{"compound": "tetragonal FeRu₂Rh₉", "space_group": "P4/mmm", "method": "r2SCAN with spin–orbit coupling", "magnetic anisotropy constant K [MJ/m³]": 0.19, "magnetocrystalline energy [meV per magnetic atom]": 0.20}
{"compound": "Fe3Pt", "space_group": "I4/mmm", "method": "r2SCAN with spin–orbit coupling", "magnetic anisotropy constant K [MJ/m³]": -0.20, "magnetocrystalline energy [meV per magnetic atom]": -0.022}
{"compound": "La3Co4Al4", "space_group": "I-43m", "method": "r2SCAN with spin–orbit coupling", "magnetic anisotropy constant K [MJ/m³]": 0.036, "magnetocrystalline energy [meV per magnetic atom]": 0.012}
{"compound": "orthorhombic CrFeP₂", "space_group": "Pmc2₁", "method": "r2SCAN with spin–orbit coupling", "magnetic anisotropy constant K [MJ/m³]": 0.18, "magnetocrystalline energy [meV per magnetic atom]": 0.026}
{"compound": "BaMn4Se8", "space_group": "R-3m", "method": "r2SCAN with spin–orbit coupling", "magnetic anisotropy constant K [MJ/m³]": 0.23, "magnetocrystalline energy [meV per magnetic atom]": 0.13, "μ₀H_a [T]": 1.3, "hardness parameter κ": 1.18, "theoretical limit of the magnetic energy product (BH)_max [kJ/m³]": 42}
{"compound": "rhombohedral YFe₂Co", "space_group": "R3̄m", "method": "r2SCAN with spin–orbit coupling", "magnetic anisotropy constant K [MJ/m³]": 0.19, "magnetocrystalline energy [meV per magnetic atom]": 0.025, "μ₀H_a [T]": 0.43, "hardness parameter κ": 0.44, "theoretical limit of the magnetic energy product (BH)_max [kJ/m³]": 233}
{"compound": "tetragonal V₅NiPt₄", "space_group": "P4/mmm", "method": "r2SCAN with spin–orbit coupling", "magnetic anisotropy constant K [MJ/m³]": -1.13, "magnetocrystalline energy [meV per magnetic atom]": -0.20}
{"compound": "tetragonal MnCrGeO₆", "space_group": "P4₂nm", "method": "r2SCAN with spin–orbit coupling", "magnetic anisotropy constant K [MJ/m³]": 0.084, "magnetocrystalline energy [meV per magnetic atom]": 0.022}
{"compound": "tetragonal Ti₄MnRh", "space_group": "P4/mmm", "method": "r2SCAN with spin–orbit coupling", "magnetic anisotropy constant K [MJ/m³]": -0.074, "magnetocrystalline energy [meV per magnetic atom]": -0.042}
{"compound": "cubic Mg₃Co₂Ga", "space_group": "Fd3̄m", "method": "r2SCAN with spin–orbit coupling", "magnetic anisotropy constant K [MJ/m³]": -0.21, "magnetocrystalline energy [meV per magnetic atom]": -0.061}
{"compound": "tetragonal Hf₂Co₂Ga", "space_group": "P4/mbm", "method": "r2SCAN with spin–orbit coupling", "magnetic anisotropy constant K [MJ/m³]": 0.39, "magnetocrystalline energy [meV per magnetic atom]": 0.095}
{"compound": "tetragonal TiMnCo₂Ir₂In₂", "space_group": "P4̄m2", "method": "r2SCAN with spin–orbit coupling", "magnetic anisotropy constant K [MJ/m³]": 2.31, "magnetocrystalline energy [meV per magnetic atom]": 0.57, "μ₀H_a [T]": 11, "hardness parameter κ": 3.13, "theoretical limit of the magnetic energy product (BH)_max [kJ/m³]": 59}
{"compound": "monoclinic MnGa₂MoO₆", "space_group": "C2/c", "method": "r2SCAN with spin–orbit coupling", "magnetic anisotropy constant K [MJ/m³]": 0.58, "magnetocrystalline energy [meV per magnetic atom]": 0.21}
{"compound": "NbMoCo6", "space_group": "Pmm2", "method": "r2SCAN with spin–orbit coupling", "magnetic anisotropy constant K [MJ/m³]": 0.51, "magnetocrystalline energy [meV per magnetic atom]": 0.051}
{"compound": "monoclinic LaMnN₃", "space_group": "C2/m", "method": "r2SCAN with spin–orbit coupling", "magnetic anisotropy constant K [MJ/m³]": 0.11, "magnetocrystalline energy [meV per magnetic atom]": 0.049}
{"compound": "CrNi15Al4", "space_group": "P4/mmm", "method": "r2SCAN with spin–orbit coupling", "magnetic anisotropy constant K [MJ/m³]": -0.077, "magnetocrystalline energy [meV per magnetic atom]": -0.11}
{"compound": "orthorhombic CuNiSnS₄", "space_group": "Imma", "method": "r2SCAN with spin–orbit coupling", "magnetic anisotropy constant K [MJ/m³]": 0.047, "magnetocrystalline energy [meV per magnetic atom]": 0.038}
{"compound": "trigonal PdPt₃Cu₂", "space_group": "P3̄m1", "method": "r2SCAN with spin–orbit coupling", "magnetic anisotropy constant K [MJ/m³]": -0.94, "magnetocrystalline energy [meV per magnetic atom]": -0.50}
{"compound": "Mn2Pd3Sb", "space_group": "P-3m1", "method": "r2SCAN with spin–orbit coupling", "magnetic anisotropy constant K [MJ/m³]": -0.0033, "magnetocrystalline energy [meV per magnetic atom]": -0.0010}
{"compound": "monoclinic Y₂Fe₂Al₂C", "space_group": "C2/m", "method": "r2SCAN with spin–orbit coupling", "magnetic anisotropy constant K [MJ/m³]": 0.65, "magnetocrystalline energy [meV per magnetic atom]": 0.25}
{"compound": "rhombohedral MnRh₄Sn₂", "space_group": "R3̄m", "method": "r2SCAN with spin–orbit coupling", "magnetic anisotropy constant K [MJ/m³]": 0.26, "magnetocrystalline energy [meV per magnetic atom]": 0.19}
{"compound": "Y3MgFe8", "space_group": "R3m", "method": "r2SCAN with spin–orbit coupling", "magnetic anisotropy constant K [MJ/m³]": -0.069, "magnetocrystalline energy [meV per magnetic atom]": -0.011}
{"compound": "1T-Gd₂CCl₂", "method": "r2SCAN with spin–orbit coupling", "magnetic anisotropy constant K [MJ/m³]": 0.17, "magnetocrystalline energy [meV per magnetic atom]": 0.059}
{"compound": "tetragonal MnPd₂Ag", "space_group": "P4/mmm", "method": "r2SCAN with spin–orbit coupling", "magnetic anisotropy constant K [MJ/m³]": -0.24, "magnetocrystalline energy [meV per magnetic atom]": -0.093}